MgScAlTe$_4$ (magnesium scandium aluminum telluride) (space group No. 82), +1% [110] uniaxial strain / SevenNet-0 (machine-learned potential) / energy relative to the unstrained cell: 0.341 meV/atom / uniaxial stress, positive in tension: 0.307 GPa
Nb$_4$O$_5$ (niobium oxide) (space group No. 137), -1.2% (100) biaxial strain / PET-MAD-S 1.6 (machine-learned potential) / energy relative to the unstrained cell: 4.378 meV/atom / mean in-plane stress, positive in tension: -4.950 GPa
cubic BaTiO$_3$, +4.5% [001]/[110] shear strain / rigid-ion Morse (force field) / energy relative to the unstrained cell: 10.59 meV/atom / shear stress: 5.881 GPa
chalcopyrite ZnGeAs$_2$ (space group No. 122), +2.4% [100] uniaxial strain / MACE-MPA-0 (machine-learned potential) / energy relative to the unstrained cell: 2.112 meV/atom / uniaxial stress, positive in tension: 1.219 GPa